Calculated properties

| formula | case | functional | remark | energy of the crystal that it was cut from relative to the bulk monoclinic (P21/c) phase [meV per cation] |
|---|---|---|---|---|
| slab model of the antipolar orthorhombic Pbca HfO2 (201) surface (free-standing, 3 cation layers) | Miller indices referred to a 10.0 × 5.2 × 5.0 Å cell, clean surface | r²SCAN on r²SCAN+rVV10 geometries | not checked against measurements | 44.1 |
| a free-standing (111) film of 5 cation layers cut from polar orthorhombic (Pca21) ZrO2 | polar axis c, with 1 H2O taken up on each face per 46 Å² cell | one-shot HSE06 on r²SCAN+rVV10 orbitals and geometries | not checked against measurements | 62.4 |